| formula | symmetry | system | theory | remark | result |
|---|---|---|---|---|---|
| Co4Cu | I4/m | - | GAM | doubtful: it includes the strain energy of another functional's geometry | ΔHf 0.1 eV per atom |
| In₃Sb₂ | P3̄m1, trigonal | (101̄0) facet, d_slab = 8.5 Å | r²SCAN | - | surface energy 0.4 J/m^2 |
| ZrSe₂ | P6₃/mmc, hexagonal | neutral Se-site vacancy (site 2 of 2), 36-atom supercell, Se-rich conditions | rVV10 | - | defect formation enthalpy ΔHf 1.8 eV |
| LiBr | - | thin film exposing the (112̄0) face, thickness ~8 Å, Cl replacing the outermost Br atoms | PBEsol+D3(BJ) | - | CBM depth below vacuum 1.9 eV |
| GaNiMgSr | R3m, rhombohedral | neutral Ni antisite on the Mg site, 32-atom simulation cell | WC | - | density of states within about 0.4 eV of the Fermi energy 0.662 states/eV per atom |
| Pb₂SnP₂Se₆ | P3, trigonal | - | PET-OMAD-S (machine-learned potential) | - | ΔHf -0.3 eV per atom |
| Bi₅Se₈ | F4̄3m, cubic | - | PBEsol | - | density of states within about 0.4 eV of the Fermi energy 0.422 states/eV per atom; isotropic shear modulus μ (Hill approximation) 4.46 GPa; Young's modulus (Voigt–Reuss–Hill average) 12.72 GPa; c11 36.13 GPa; c12 25.62 GPa; c44 3.99 GPa |
| VMnAl2 | F-43m | (110) surface, 12.4 Å film | PBEsol | - | largest atomic spin magnetic moment 1.843 μ_B |